Calculated properties

| crystal | symmetry | functional | remark | result |
|---|---|---|---|---|
| La₄Cu₃MoO₁₂ | P2₁/m | DFT (r2SCAN) | - | bulk modulus 116 GPa |
| CeHS | P6₃/mmc | DFT (r2SCAN) | - | effective density of valence states at 300 K 4.2e+20 per cm³; distance to the next valence band of its spin 0.06 eV; distance to the valence top of the other spin 2.24 eV |
| Ca6In2NSe | Fm-3m | r²SCAN+rVV10 | - | energy above hull 86 meV/atom; cohesive energy 3.57 eV/atom; density 3.36 g/cm³ |
| Nb₄Ge₂CN | P3̄m1 | DFT (r2SCAN) | - | absorption of a small sphere in water (400 to 700 nm) 13 μm²/μm³; absorption of a small sphere in water (700 to 1350 nm) 3.7 μm²/μm³ |
| double perovskite Sr₂TmSbO₆ | - | r²SCAN shifted to the HSE06 gap | 4f levels left out | onset of direct absorption at 1 per μm 6.09 eV; calculated onset above band gap 0.40 eV; onset of direct absorption at 10 per μm 6.50 eV; direct absorption at 589 nm 0.00 per μm; efficiency of an ideal solar cell 0.5 μm thick by direct absorption 0.0 % |
| Fr2Cu3CoF12 | C2/m | r²SCAN+U | - | magnetic moment 0.1 μB/atom |
| CaSnSiS₄ | P2₁/m | r²SCAN+rVV10 | - | energy above hull 55 meV/atom; cohesive energy 4.40 eV/atom; density 3.27 g/cm³; formation energy with spin-orbit coupling -1.141 eV/atom |
| Cs2CeSc2S6 | C2/m | r²SCAN+rVV10 | - | mean Bader basin volume (Cs) 36.3 Å³; mean Bader basin volume (Ce) 18.2 Å³; mean Bader basin volume (Sc) 10.3 Å³; mean Bader basin volume (S) 31.8 Å³ |